Computed values

the study of adsorption in HSE06 (starting from r2SCAN's structures) run on Cu2HgGeSe2S2 (space group C2), (100)-oriented surface finished: adsorption energy of CO by HSE06 = -0.40 eV
the study of adsorption in HSE06 (starting from r2SCAN's structures) run on Ag2HgSiSeS3 (space group Cm), (010)-oriented surface finished: adsorption energy of CO by HSE06 = -0.28 eV
the study of adsorption in HSE06 (starting from r2SCAN+rVV10's structures) run on Bi3SbS6 (space group P2_1/m), (10-2)-oriented surface finished: adsorption energy of CO by HSE06 = 0.01 eV
the study of adsorption in HSE06 (starting from r2SCAN+rVV10's structures) run on Ag2HgSnTe4 (space group I-42m), (102)-oriented surface, slab: large finished: adsorption energy of CO by HSE06 = -0.10 eV
the study of adsorption in HSE06 (starting from r2SCAN's structures) run on ScZrOs2 (space group Fm-3m), (311)-oriented surface finished: adsorption energy of CO by HSE06 = -3.098 eV
the study of adsorption in HSE06 (starting from r2SCAN's structures) run on AgMg2GaS4 (space group Pmn2_1), (110)-oriented surface, slab: large finished: adsorption energy of CO by HSE06 = -0.46 eV
the study of adsorption in HSE06 (starting from r2SCAN+rVV10's structures) run on AgCd2AlTe4 (space group I-42m), (101) surface finished: adsorption energy of CO by HSE06 = -0.13 eV
the study of adsorption in HSE06 (starting from r2SCAN's structures) run on Hg2SnSiP4 (space group I-42m), (102)-oriented surface finished: adsorption energy of CO by HSE06 = -0.67 eV
the study of adsorption in HSE06 (starting from r2SCAN's structures) run on Hf5TiN6 (space group C2/m), (131)-oriented surface finished: adsorption energy of CO by HSE06 = -1.002 eV
the study of adsorption in HSE06 (starting from r2SCAN's structures) run on Zr4Os2N (space group Fd-3m), (110)-oriented surface (remark: on one of two sides that nearly tie) finished: adsorption energy of CO by HSE06 = -2.716 eV
the study of adsorption in HSE06 (starting from r2SCAN+rVV10's structures) run on Tl6SnBr8 (space group R-3), (0001)-oriented surface finished: adsorption energy of CO by HSE06 = -0.06 eV
the study of adsorption in HSE06 (starting from r2SCAN+rVV10's structures) run on Cs2InCl5 (space group P4/mmm), (100)-oriented surface finished: adsorption energy of CO by HSE06 = -0.08 eV
the study of adsorption in HSE06 (starting from r2SCAN's structures) run on LiCuO (space group I4/mmm), (110)-oriented surface finished: adsorption energy of CO by HSE06 = 0.12 eV
the study of adsorption in HSE06 (starting from r2SCAN's structures) run on GaAl4Sb5 (space group Imm2), (010)-oriented surface finished: adsorption energy of CO by HSE06 = -0.53 eV
the study of adsorption in HSE06 (starting from r2SCAN's structures) run on chalcopyrite MgGeP2, (110)-oriented surface finished: adsorption energy of CO by HSE06 = -0.44 eV
the study of adsorption in HSE06 (starting from r2SCAN's structures) run on MgZn3S4 (space group P-43m), (100)-oriented surface finished: adsorption energy of CO by HSE06 = -0.14 eV